Al single atom on pristine 1T-phase HfSe₂ monolayer, free-standing by RPBE on r2SCAN+rVV10 geometries (remark: not checked against measurements; may not be converged) => barrier to cross the sheet from its landing position 2.52 eV
Bi single atom on divacancy-defective freestanding h-BN monolayer by RPBE on r2SCAN+rVV10 geometries (remark: not checked against measurements; leaving the opening costs more) => barrier to cross the sheet from its landing position 2.71 eV
one manganese atom on an unsupported 1T-ZrS₂ monolayer with two sulfur vacancies, one on each side, at the closest possible distance by HSE06+rVV10 on r2SCAN+rVV10 geometries (remark: not checked against measurements; the empty opening is metastable) => barrier to cross the sheet from its landing position 1.75 eV
single Mo atom on freestanding 1T-ZrS₂ monolayer with one S vacancy in the top S layer by HSE06+rVV10 on r2SCAN+rVV10 geometries (remark: not checked against measurements; the top is a crossing of two electronic states; assumes that the spin changes freely) => penetration barrier from above, relative to the landing site 1.97 eV, through-layer migration barrier for an atom landing on the lower face, relative to its landing site 2.90 eV